Calculated properties

[GGA-PBEsol] (101)-oriented alpha-cristobalite SiO2 with 4.9 Q3 Si-OH surface sites per nm², band of the Hf-O stretch of O bonded to Ge and Hf (mixed with the skeletal bend at Ge bonded to four O; one mode per cell) at the reacting site after the step Ge-O-H* + Hf(NMe2)4 → Ge-O-Hf(NMe2)3* + HNMe2 (earlier: GeCl4 binds at O-H and loses Cl as HCl, then H2O replaces the grafted group's Cl with OH, releasing HCl (three times)), cell area 1.6 nm² (remark: such values missed their lab check in r2SCAN+rVV10; the product may have lower forms; less sure, as it couples to atoms that were held): ν̃_harm = 478 cm^-1